Within DFT-PBE, Ga at the Al position in AlScO3 (R32) (1 out of 8) is found to have a ΔE_sub of 2.9 eV.

Within r²SCAN+rVV10, W substituting for Nb (6-fold site) in Nb3B2 (P4/mbm) (1 in 18) (remark: doubtful: it includes the strain energy of another functional's geometry) is found to have a ΔE_sub of 0.6 eV.

Within PET-OMat-S (machine-learned potential), In substituting for Au (next to 8 Au and 4 Pt) in PtAu (P4/mmm) (1 in 12) is found to have a ΔE_sub of -1.0 eV.

Within DFT-PBEsol, Sb at the Zr position (site 2 of 2) in Zr3SiO8 (Cmmm) (1 out of 6) is found to have a ΔE_sub of 6.5 eV.

Within DFT-PBEsol, N at the O position (site 3 of 3) in VTlO3 (Pbcm) (1 out of 24) is found to have a ΔE_sub of 4.8 eV.

Within SevenNet-0 (machine-learned potential), Pd substituting for Ru in RuNiAl4 (R-3m) (1 in 4) is found to have a ΔE_sub of -1.2 eV.

Within PET-OMat-S (machine-learned potential), Cl at the Te position (site 3 of 3) in a sheet of ordered Sb2Se1.5Te1.5 (1 out of 6) is found to have a ΔE_sub of -0.6 eV.

Ge at the Al position in AlB2P3 (Cmc2_1) (1 out of 12) was studied in DFT-PBE, where its ΔE_sub equals 1.6 eV.